Calculated properties

InGaZnO₄ (amorphous, low density, 5.24 g/cm³), O atom (bonded to 1 In, 2 Ga and 1 Zn at 1.87 to 2.42 Å), pristine, quenched model 2 by LAK on r²SCAN geometries (remark: such values missed their lab check; a learned potential made the glass) → ¹⁷O quadrupole coupling constant (C_Q) 2.80 MHz